DFT results

- pristine (111) facet of Cu, ordered monolayer of the carboxylic acid C12H22O2 (R-COOH → RCOO* + ½ H2, R = undec-10-enyl), 5.21 molecules/nm², 2 per cell: rev-vdW-DF2 (remark: this kind of calculation missed its lab check; such changes were mostly too negative) coating-induced work function change -0.67 eV